Calculated properties

Formula; Case; Method; Remark; Result
cleavage of SiH2I2* into SiHI2* + H* on a CoSi2(111) slab terminated by Si and pre-covered by 6.3 CH2CHCH2 per nm²; 1.12 nm² cell; r2SCAN+rVV10//rev-vdW-DF2; "the same calculation in rev-vdW-DF2 missed its lab check on clean surfaces' barriers; the surface itself rearranges; the layer rearranges into a higher form than its reference, and a lower one may exist; the search may have missed a lower arrangement of the layer; the barrier may be too low, as DFT didn't follow the whole path"; "activation barrier relative to the adsorbed reactant 2.13 eV; E_a,app (from the gas-phase reactant) 1.64 eV"
hydroxylated monoclinic HfO2 (-111) facet with 2.3 terminal OH and 2.3 μ-OH groups per nm²; I atom (bonded to Ti) of intact adsorbed TiI4, coverage 0.76 per nm²; PBEsol ΔSCF on r2SCAN+rVV10 geometries; "not checked against measurements; a bond of the surface opens"; core-level I 3d5/2 binding-energy shift (relative to I bonded to Ti in gaseous titanium tetraiodide) -1.59 eV
lattice diffusion of Mn in Ru; -; RPBE; the same calculation in r2SCAN missed its lab check; Mn–V pair migration energy (Ru sites) 1.98 eV
the gas-phase oxidative addition TaHCp2 + HF → TaH2Cp2F; -; ωB97M-V//ωB97X-D3(BJ); -; "Eckart tunnelling correction κ at 100 °C for the highest transition state in the singlet channel 1; Eckart tunnelling correction κ at 200 °C for the highest transition state in the singlet channel 1; Eckart tunnelling correction κ at 300 °C for the highest transition state in the singlet channel 1; Eckart tunnelling correction κ at 400 °C for the highest transition state in the singlet channel 1"
chlorinated (0001) surface of α-Al2O3 carrying 5.1 terminal (singly bonded) Cl and 5.1 bridging OH per nm²; "O atom (in C4H10AlO; bonded to C and Al, and to Al of the surface) of the adsorbed product of the step O-H* + AlMe2(OiPr) → O-AlMe(OiPr)* + CH4, coverage 0.73 per nm²"; r2SCAN on r2SCAN+rVV10 geometries; the product may have lower forms; "Bader effective charge of oxygen in the ground state -1.43 e; final-state partial charge on O from Bader analysis, including the charge of the core hole -0.84 e; number of electrons gained by the adsorbate on core-hole formation from Bader analysis, which overestimates the charge transfer 0.18"
the gas-phase dissociative ionization e⁻ + Co(MeCp)(chd) → Co(chd) + MeCp⁺ + 2 e⁻; chd: 1,3-cyclohexadiene; r2SCAN-D4//ωB97X-D3(BJ); "not checked against measurements; the double hybrid and the other functionals disagree; a ground state's spin is unsure"; thermochemical threshold at 0 K 12.33 eV
monoclinic zirconium dioxide; complex formed by an interstitial hydrogen atom and a substitutional lanthanum impurity at the zirconium site, charge +1, spin 1/2, about C1 symmetry, nucleus: O with 3 Zr at 2.15 to 2.25 Å and 1 La at 2.41 Å, 4.48 Å from the atom with the most spin; r2SCAN on HSE06 geometries; a lower, rearranged state exists; "C_Q(¹⁷O) 0.78 MHz; atomic spin population (Voronoi partitioning) 0.018 electrons"
wurtzite Al0.75Sc0.25N(0001) capacitor with short-circuited V(110) electrodes; 8 cation planes thick, ordered alloy with zigzag chains of the rarer cation, bcc V strained to fit the film, single domain, at the interface that the polarization points toward; r2SCAN+rVV10; "not checked against measurements; the electrode is strained by up to 5.3%; an interface reacted"; "areal number density of film N to electrode V contacts 15.3 per nm²; length of the shortest contact between nitrogen in the film and vanadium in the electrode 1.94 Å; mean separation of film N and electrode V atoms in contact across the interface 2.06 Å; areal number density of film Al to electrode V contacts 26.5 per nm²; length of the shortest contact between aluminum in the film and vanadium in the electrode 2.62 Å; mean separation of film Al and electrode V atoms in contact across the interface 2.82 Å"